## Sr18Ni13O42 (space group P1, triclinic)
r²SCAN+U results
D_calc: 5.40 g/cm^3
decomposition energy (negative if stable): 22 meV atom⁻¹

## Ge2SeS (space group Pmc21, orthorhombic)
r²SCAN+rVV10 results
D_calc: 4.75 g/cm^3
decomposition energy (negative if stable): 31 meV atom⁻¹
cohesive energy: 3.70 eV/atom

## spinel CoFe2O4 (space group Fd-3m)
r2SCAN results
D_calc: 5.29 g/cm^3
decomposition energy (negative if stable): 47 meV atom⁻¹
cohesive energy: 5.15 eV/atom
electronic DOS g(EF): 0.27 per eV per atom
observed: density = 5.3 g/cm³ (spinel)

## CaMgBi (space group I4/mmm, tetragonal)
r²SCAN+rVV10 results
D_calc: 5.43 g/cm^3
decomposition energy (negative if stable): 22 meV atom⁻¹
cohesive energy: 2.92 eV/atom
electronic DOS g(EF): 0.19 per eV per atom

## Ca3Pt2Bi3 (space group Cmcm, orthorhombic)
r²SCAN+rVV10 results
D_calc: 9.16 g/cm^3
decomposition energy (negative if stable): 36 meV atom⁻¹
cohesive energy: 4.16 eV/atom
electronic DOS g(EF): 0.31 per eV per atom

## Li3Mg4Ni (space group P4/mmm, tetragonal)
r2SCAN results
D_calc: 1.97 g/cm^3
decomposition energy (negative if stable): 24 meV atom⁻¹
cohesive energy: 2.08 eV/atom
electronic DOS g(EF): 0.35 per eV per atom

## La2Al7 (space group P-3m1, trigonal)
r2SCAN results
D_calc: 4.06 g/cm^3
decomposition energy (negative if stable): 33 meV atom⁻¹
cohesive energy: 4.06 eV/atom
electronic DOS g(EF): 0.34 per eV per atom

## La3BiO6 (space group Ia-3, cubic)
r2SCAN results
D_calc: 6.62 g/cm^3
decomposition energy (negative if stable): 51 meV atom⁻¹
cohesive energy: 6.17 eV/atom

## AgZn2InPo4 (space group I-4, tetragonal)
r2SCAN results
D_calc: 7.18 g/cm^3
cohesive energy: 2.36 eV/atom
electronic DOS g(EF): 0.003 per eV per atom

## LaNbSi3 (space group P63/mmc, hexagonal)
PBEsol results
D_calc: 5.53 g/cm^3
decomposition energy (negative if stable): 18 meV atom⁻¹
electronic DOS g(EF): 0.52 per eV per atom

## HoWB4 (space group Pbam, orthorhombic)
r2SCAN results
D_calc: 10.35 g/cm^3
decomposition energy (negative if stable): -49 meV atom⁻¹

## BaRhSn4 (space group Cmcm, orthorhombic)
r2SCAN results
D_calc: 7.59 g/cm^3
decomposition energy (negative if stable): 40 meV atom⁻¹
cohesive energy: 3.90 eV/atom
electronic DOS g(EF): 0.41 per eV per atom

## CaCu2S2 (space group P-3m1)
r²SCAN+rVV10 results
D_calc: 4.55 g/cm^3
decomposition energy (negative if stable): 16 meV atom⁻¹
cohesive energy: 4.44 eV/atom

## HP-LaPtSn
r2SCAN results
D_calc: 10.48 g/cm^3
decomposition energy (negative if stable): -69 meV atom⁻¹
cohesive energy: 5.45 eV/atom
electronic DOS g(EF): 0.27 per eV per atom

## Cu2Al2TeS3 (space group C2, monoclinic)
r2SCAN results
D_calc: 4.13 g/cm^3
decomposition energy (negative if stable): 46 meV atom⁻¹
cohesive energy: 4.05 eV/atom

## MgIn5S8 (space group F-43m, cubic)
r2SCAN results
D_calc: 4.37 g/cm^3
decomposition energy (negative if stable): 38 meV atom⁻¹
cohesive energy: 3.53 eV/atom
electronic DOS g(EF): 0.20 per eV per atom